First-principles data

Al(CH3)2Br on Mo(111)
functional: RPBE//rev-vdW-DF2
remark: the same calculation in rev-vdW-DF2 missed its lab check on binding energies
ΔG of adsorption at 200 °C and a pressure of 10 Pa, harmonic adsorbate model: -0.74 eV
ΔG of adsorption at 300 °C and a pressure of 10 Pa, harmonic adsorbate model: -0.45 eV
ΔG of adsorption at 400 °C and a pressure of 10 Pa, harmonic adsorbate model: -0.16 eV